At the HSE06 level, Al4NP3 (Amm2) shows a computed minimum direct energy gap of 0.466 eV. According to rVV10, Hf3TaSe6Te2 (P2/m, no. 10) has a lowest q = 0 optical phonon frequency ν_opt (minus sign if imaginary) of 20.65 cm^-1. According to rev-vdW-DF2, AgB (I4/mmm, no. 139) has a V/N of 14.4 A^3/atom. According to r2SCAN, Li2LaYSe4 (P2/m) has a formation energy from the elements of -1.96 eV per atom. At the PBEsol level, Ni4InGe3 (Im-3m, no. 229) shows a formation energy from the elements of -0.08 eV per atom. According to HSE06, Cs2NaAsCl6 (Fm-3m, no. 225) has a computed E_gap of 3.94 eV. According to r²SCAN+D3(BJ)-ATM, BaPdBi2O6 (R3) has a formation energy from the elements of -1.39 eV per atom. At the TASK level, Rb2HSeI (P21/m) shows a computed minimum direct energy gap of 5.548 eV. At the r2SCAN level, CsK2InCl6 (R3, no. 146) (+2% biaxial strain in (0001), no Poisson relaxation) shows a lowest q = 0 optical phonon frequency ν_opt (minus sign if imaginary) of 38.49 cm^-1, a relative permittivity εr (electronic contribution, averaged over directions) of 2.352, a n∞ (orientational average) of 1.534 and a signed birefringence (nε − nω) of -0.007. According to HSE06, CdAl4As4S (R3m, no. 160) (biaxially strained by +1% in the (10-10) plane) has a computed E_gap of 2.16 eV. According to PBEsol, LiCaRuGa3 (R3m, no. 160) has a c33 of 188.4 GPa, a c44 of 43.09 GPa, a polycrystalline Poisson's ratio ν (Hill average) of 0.297, a polycrystalline longitudinal elastic wave velocity vl of 4.920 km/s, a S-wave velocity of the polycrystalline material of 2.646 km/s and a ΘD (elastic) of 340.6 K. At the rev-vdW-DF2 level, InGaAs2 (R3m) (on the lattice of InGaP2) shows a computed minimum direct energy gap of 0.161 eV. When Ga0.5In0.5As (alloy, F-43m) is measured, the band gap is 0.72 eV (polycrystal, 300 K, direct, n = 5e16 to 2.5e18 cm-3, photoconductivity).